DFT results

At the HSE06 ΔSCF on r²SCAN geometries level, a Ga atom (neighbours O at 1.82, 1.85 and 1.85 Å; H at 1.67 Å; nearest metal Ga at 2.98 Å; 1.67 Å from the defect) at an O vacancy holding one H (charge +1; as H on metal; the missing O was bonded to 3 Ga; nearest metals Ga at 1.8 Å, Ga at 1.8 Å, Ga at 3.3 Å, Ga at 3.4 Å and Ga at 3.4 Å) in a-InGaZnO (In:Ga:Zn = 1:3:2) (remark: not checked against measurements; a learned potential made the glass; without the cell's charged background, about 0.2 eV higher per unit of positive charge) shows a ΔBE(Ga 2p) relative to the Ga mean in the defect-free film of 0.67 eV.
At the HSE06 ΔSCF level, a Ga atom (bonded to 1 F at 1.76 Å and 3 N at 1.91 to 1.94 Å; bonded to the added F; 0.9 Å into the GaN from the interface at the Ga face (0001) of GaN) at a Ga dangling bond (backed by three N) with added F (charge 0; at the interface at the Ga face (0001) of GaN) in a stack of slab of GaN with SiO2-covered polar faces (remark: atoms' shifts narrowly missed their lab check; one small model of the interface) shows a defect-induced shift in the Ga 2p binding energy of the same atom of 0.34 eV.
At the HSE06 ΔSCF on r²SCAN geometries level, the Zn-S pair (Zn(Ga)–S(O)) in beta-gallia (charge -1, on the O site with 3 Ga at 1.84 to 1.94 Å and the Ga site with 4 O at 1.84 to 1.87 Å, atom: Ga with 5 O at 1.94 to 2.13 Å and 1 S at 2.25 Å, 2.3 Å from the defect) (remark: such values missed their lab check, which had only other elements) shows a ΔEB(Ga 2p) relative to the same site in the perfect lattice of -0.39 eV and a Ga 2p core-level binding energy shift relative to the average over Ga sites in the perfect crystal of -0.44 eV.
At the HSE06 ΔSCF on r²SCAN geometries level, a Ga atom (with a share of the trapped electrons; neighbours O at 1.80, 1.92 and 2.10 Å; nearest metal Ga at 2.45 Å; 1.82 Å from the defect) at an O vacancy holding one H (charge -1; as H on metal; the missing O was bonded to 1 In and 2 Ga; nearest metals Ga at 1.3 Å, Ga at 1.8 Å, In at 2.4 Å, Ga at 3.1 Å and Ga at 3.6 Å) in amorphous In-Ga oxide (In:Ga = 1:5) (remark: not checked against measurements; a learned potential made the glass; the structure isn't a minimum in HSE06; it may ionize in a larger cell; metals trap two of the electrons, and in HSE06 such forms are almost never as stable as charge +1; without the cell's charged background, about 0.2 eV higher per unit of positive charge) shows a ΔBE(Ga 2p) relative to the Ga mean in the defect-free film of -1.60 eV.